## junction of two C11b MoSi2(110) leads separated by 7 atomic planes of N-terminated NaCl-type TaN(111), listed from the bottom up, matched at 3:7:3 surface cells, strained by up to 3.3%, each crystal's close-packed rows turned from the last one's by 19° then 19°
DFT-r2SCAN results
remark: this method missed its lab check; an idealized interface; a layer is distorted or partly rebuilt; counted to the lower form of the bare face
Wad at the lower MoSi2/TaN interface: 1.81 J m⁻²
interfacial work of adhesion, TaN to upper MoSi2: 1.66 J m⁻²